Simulation summary

Formula; System; Theory; Remark; net growth per cycle (GPC) of Co at 400 °C [atoms/nm²]; net growth per cycle (GPC) of Si at 400 °C [atoms/nm²]
thermal CoSi2 ALD on Co/Si-terminated CoSi2(110) using the pulse sequence Co(iPr-dad)2/SiH4/H2; doses: 10 Pa for 2 s then 100 Pa for 10 s then 100 Pa for 10 s, with 5 s purges, iPr-dad: 1,4-diisopropyl-1,4-diazabutadiene; a mean-field microkinetic model on rev-vdW-DF2 (worse than guessing on published processes); "this model missed its lab check; the model has no sink for the precursor's carbon, so any that stays limits growth; no growth of CoSi2, with solid SiC favoured; that may be false, as this functional puts deposition too far uphill"; 0.069; 0.14